When Zr$_{3}$Pd$_{4}$Si$_{2}$ [P$\bar{6}$2m] is calculated with GGA-PBE, the N(E) within ~0.4 eV of E$_{F}$ is 0.570 states/eV per atom.

We ran MACE-MPA-0 (machine-learned potential) on TiIrO4 [Cmmm] and found that its Voigt–Reuss–Hill shear modulus is 71.30 GPa and its E$_{VRH}$ is 191.9 GPa.

When Te replacing As (TeAs) in B3 AlAs (site fraction 1/16) is calculated with GGA-PBEsol (remark: doubtful), the total magnetization of the cell is 0.101 μ_B and the maximum local spin moment is 0.001 μ_B.

When the (100) face of FeSnAs [Pmn2$_{1}$] (d$_{slab}$ = 4.5 Å) is calculated with revPBE (remark: doubtful), the surface formation energy is 0.92 J/m^2.

We ran DFT-LDA on the (11$\bar{2}$0) face of Sn$_{2}$SiGe$_{3}$ [P3m1] (H-terminated 4.2 Å slab) and found that its valence band maximum below the vacuum level is 4.86 eV.

We ran PBE+D3 on In$_{2}$AlGaS$_{6}$ [R3] and found that its ΔE$_{f}$ is -0.79 eV per atom.

Experimentally, Mg2Si (Fm-3m) has a = 6.351 Å (β, cubic, precipitate phase in Al-Mg-Si alloys). When cubic Mg$_{2}$Si is calculated with GGA-PBEsol, the length of lattice vector a is 6.326 angstrom.

When a neutral O vacancy (VO) in rutile-type RuO$_{2}$ (Ru-rich limit, 24-atom supercell) is calculated with PET-OMat-S (machine-learned potential), the defect formation energy is 2.01 eV.